trigonal CsNiIrBr6 in #149 by r²SCAN+U+rVV10 -> number of 4p electrons per bromine atom in filled states 5.4, VBM-referenced center of mass of the occupied Br 4p partial DOS -2.69 eV